Computed values

Compound, Case, Functional, Remark, "E_seg at the most favorable segregation site, relative to a substitutional site in bulk Rh (negative if bound) [eV]"
F dopant at the coincidence-site-lattice interface between Rh(111) and two stacked graphene sheets, "one solute atom per 0.81 nm², matched at 13:16 surface cells, rotated by 13.9°, graphene strained by -1.6% and -1.6%", rev-vdW-DF2, "not checked against measurements; an idealized interface, with no sites tried inside the graphene", -3.06